Calculated properties

SnSi3C2Ge2 (space group Pm), P = 20 GPa by optB88-vdW → density of states N(E) averaged over approximately EF ± 0.2 eV 0.212 states/eV per atom
L12 Fe3Al (space group Pm-3m) by DFT-PBE → volume per atom 12.2 Å³ per atom